With PBE+D3(BJ), we obtain for GeSi3C3Sn in #156 a density of states N(E) averaged over approximately E_F ± 0.4 eV of 0.140 states/eV per atom.